DFT results

| Formula | Symmetry | Case | Method | Result |
|---|---|---|---|---|
| Pb2CuTeO6 | I4/m, tetragonal | +2% biaxial strain in the (001) plane | hybrid DFT (HSE06) | maximum local spin moment 0.782 μ_B |
| Y2ZnCrO6 | P21/c | - | DFT (r2SCAN) | maximum local spin moment 2.030 μ_B |
| RbCrAsO4 | P-1, triclinic | - | DFT (r2SCAN) | maximum local spin moment 3.720 μ_B |
| Fe2Mn2O7 | Fdd2, orthorhombic | - | DFT (r2SCAN) | maximum local spin moment 3.850 μ_B |
| NaLaCrO4 | P4/nmm | - | DFT (r2SCAN) | maximum local spin moment 2.020 μ_B |
| CdMnTe2 | Cm, monoclinic | -1.5% biaxial strain in the (001) plane | DFT-PBEsol | maximum local spin moment 4.091 μ_B; E_strained − E_unstrained 2.941 meV/atom; average of the two in-plane principal stresses (tension taken as positive) -0.982 GPa |
| CrVO3 | R3c | - | DFT (r2SCAN) | maximum local spin moment 2.810 μ_B |
| LiLu4FeO8 | Cmmm, orthorhombic | - | PBE+U | maximum local spin moment 4.220 μ_B |
| vanadous chloride (VCl2) | C2/m, monoclinic | - | vdW-DF-cx+U | maximum local spin moment 2.684 μ_B |
| HfVO4 | P-4m2, tetragonal | - | hybrid DFT (HSE06) | maximum local spin moment 0.835 μ_B |
| La2FeCoO6 | P-1, triclinic | +1.5% uniaxial strain along [100] | DFT-PBEsol | maximum local spin moment 3.547 μ_B; E_strained − E_unstrained 1.698 meV/atom; uniaxial stress (+ tensile, − compressive) 3.409 GPa |
| HgCrV3O10 | C2/m, monoclinic | - | DFT (r2SCAN) | maximum local spin moment 1.480 μ_B |